Computed values

Q: What does ωB97M-V/SMD//B3LYP-D4 give for the second intermediate in the aqueous oxidation of the Ge-Si bond of Ge(OH)2-Si on an edge of a ten-atom cage cut from silicon and capped with H, as on a (100) face, with Si elsewhere (a cluster model of SiGe) by H2O2 (3 further explicit waters, etchant at 1 mol/L, multistep oxidation; at this point: with the bond broken and nothing in its place)?
A: The Ge-Si WBO (bond to leaving group) is 0.19, the IAO charge on the central Ge atom is 0.51 e and the intrinsic atomic orbital (IAO) charge of the departing silicon is 0.61 e.